Calculated properties

Within r2SCAN, substitutional lanthanum on the lithium site (LaLi) in ferroelectric TaLiO$_{3}$ is found to have an unpaired electron count at charge +2 of 0.0 and an unpaired electron count at charge +1 of 1.
A freestanding (10$\bar{1}$0) thin film (t = 0.56 nm) of MoP (space group P$\bar{6}$m2) (4 atomic layers thick, inequivalent surfaces, P termination on top, current in the [0001] direction at 300 K) was studied in r2SCAN (remark: not checked against measurements), where its width-normalised ballistic conductance for a chemical potential shift of -0.2 eV equals 6.75 G₀/nm, its width-normalised ballistic conductance for a chemical potential shift of -0.1 eV equals 5.52 G₀/nm, its width-normalised ballistic conductance for a chemical potential shift of +0.1 eV equals 4.18 G₀/nm and its width-normalised ballistic conductance for a chemical potential shift of +0.2 eV equals 4.60 G₀/nm.
Within r2SCAN on r2SCAN+rVV10 geometries, the reaction Si-CH3 + NH3 → Si-NH2 + CH4 of one molecule with one Si-CH3 bond in organosilicate glass (SiCOH) with two methyl groups to three Si (modelled as Si27C18O45H54) (at one 1.83 Å bond picked as typical, with the attacked Si bonded to 3 O and 1 C, and the leaving C to 3 H and 1 Si at angles of 108°, 111° and 113° to the bond) (remark: not checked against measurements; the glass is a bond-switching model) is found to have an energy of the pre-reaction complex relative to the gas-phase molecule and the bare glass of -0.07 eV.
the ionizing electron–CoCl(CO) collision in the gas phase that yields the CoCl cation, a neutral CO fragment and 2 free electrons was studied in PBE0-D3(BJ)//ωB97X-D3(BJ) (remark: not checked against measurements), where its 0 K thermochemical limit for the reaction equals 10.54 eV.
Within PBEsol on r2SCAN+rVV10 geometries, an isolated slab with 6 metal-atom layers built from bulk ferroelectric Pca21 HfO$_{2}$ in the (100) orientation (polar c axis, coverage of 1 HCl per 25 Å² on each face) (remark: not checked against measurements) is found to have a surface energy (mean of both faces, relative to the crystal and free HCl at 0 K) of 0.60 J m-2, a formation energy relative to monoclinic P21/c bulk and gas-phase HCl at 0 K of 218.4 meV per cation, a polymorph energy of the bulk from which the slab was cut, measured from the monoclinic (P21/c) bulk of 60.0 meV per cation and a ΔE per adsorbed HCl with respect to the clean film (negative when adsorption is favored) of -1.625 eV.
Within DD-PBE0 on HSE06 geometries, the carbon–copper complex (C$_{\mathrm{O}}$–Cu$_{\mathrm{i}}$) in low quartz (SiO$_{2}$) (charge 0, spin 1/2, about C1 symmetry, nucleus: Cu with 1 C at 1.82 Å and 1 O at 1.94 Å, part of the defect, 1.82 Å from the atom with the most spin) is found to have a net spin within the atom's Voronoi cell of 0.096 electrons.
Within a collision-limit estimate on ωB97M(2)//PBE0-D3(BJ), the gas-phase reaction FeF3 → FeF2 + F (remark: not checked against measurements) is found to have a log10 of the upper-bound first-order rate constant (s⁻¹) in the high-pressure limit at 200 °C of -20.2, a log10 of the upper-bound first-order rate constant (s⁻¹) in the high-pressure limit at 300 °C of -13.9 and a log10 of the upper-bound first-order rate constant (s⁻¹) in the high-pressure limit at 400 °C of -9.4.
the gas-phase reaction TiCp(NMe2)3 + H2 → TiH(NMe2)3 + CpH was studied in ωB97M(2)//PBE0-D3(BJ) (remark: not checked against measurements), where its ΔrH(298 K) equals 157.4 kJ/mol.